DFT results

crystal & symmetry & case & method & remark & surface formation energy [J/m^2] \\
\hline
PdCa$_3$Ba(10-10) surface & P6$_3$/mmc & 7.0 Å film & DFT (PBEsol) & - & 0.42 \\
Al$_5$Zn$_2$Sr(010) surface & Immm & 11.0 Å film & MACE-MPA-0 (machine-learned potential) & - & 0.86 \\
In$_2$La$_4$O(100) surface & I4/mmm & 4.9 Å film & HSE06 hybrid DFT & doubtful: it includes the strain energy of another functional's geometry & 0.81 \\
Cu$_5$Pt$_2$(001) surface & C2/c & 17.0 Å film & DFT (PBEsol) & - & 2.22 \\
Cu$_2$Sr$_3$Ge$_3$(010) surface & Cmcm & 11.4 Å film & WC & doubtful: it includes the strain energy of another functional's geometry & 0.76 \\
GaNi$_2$S$_3$(010) surface & Cc & 16.2 Å film & r2SCAN+rVV10 & - & 0.80 \\
Ca$_2$GeS$_4$(010) surface & Fddd & 12.1 Å film & r2SCAN meta-GGA & - & 0.64 \\
CoFeSi(010) surface & Pnma & 7.4 Å film & DFT (PBEsol) & - & 2.41 \\